r2SCAN+rVV10 gives a freestanding HfO2 membrane with (001) faces and 6 cation layers, derived from the polar oIII polymorph (Pca2_1) (c as the polar axis, biaxial strain of +1.5%, OH⁻/H⁺ adsorbed on the positive/negative polar surfaces, 1 each per 27 Å²) (remark: not checked against measurements) an in-plane stress along the cell's 5.09 Å edge (of the equally strained bulk crystal, positive if tensile) of 7.26 GPa, an in-plane stress perpendicular to the cell's 5.09 Å edge (of the equally strained bulk crystal, positive if tensile) of 7.00 GPa, an in-plane shear stress magnitude along the cell's 5.09 Å edge (of the equally strained bulk crystal) of 0.02 GPa, a surface stress along the cell's 5.09 Å edge (positive if tensile) of 1.43 N/m, a surface stress perpendicular to the cell's 5.09 Å edge (positive if tensile) of -0.52 N/m and a magnitude of the shear surface stress along the cell's 5.09 Å edge of 2.62 N/m.